{"compound": "intermetallic HgZn2Pb", "space_group": "F-43m, No. 216", "method": "PET-OMat-S (machine-learned potential)", "frequency of the lowest Γ-point optical mode (negative values denote imaginary frequencies) [cm^-1]": 16.65}